Simulation summary

AlBa2GaSn2Zn4 in Amm2, #38 was studied in LDA (remark: doubtful: it includes the strain energy of another functional's geometry), where its energy of mixing from BaZn2AlSn and BaZn2GaSn in the I4mm structure equals 0.545 meV/atom.